Computed values

cubic Laves phase Ir2La was studied in DFT-r2SCAN, where its energy to precipitate solid elemental La equals 2.34 eV per La atom.